At the r2SCAN+D3(BJ)-ATM+SOC level, BaPdO3 in P63mc, #186 (uniaxially strained by +2.4% along [11-20]) shows a strain energy Es of 2.822 meV per atom and a uniaxial tensile stress (negative in compression) of 2.464 GPa. According to OFR2, CaTi2O4-type magnesium aluminum oxide (uniaxially strained by +1.5% along [100]) has a strain energy Es of 2.576 meV per atom and a uniaxial tensile stress (negative in compression) of 6.739 GPa. At the WC level, Ca2Ta2O7 in Fd-3m (-4.5% uniaxial strain along [111]) shows a strain energy Es of 22.95 meV per atom and a uniaxial tensile stress (negative in compression) of -12.36 GPa. At the LDA level, ZrSn2S5Se in P3m1, #156 (-0.8% (0001) biaxial strain) shows a strain energy Es of 1.433 meV per atom and an avg. in-plane stress (+ = tension) of -1.332 GPa.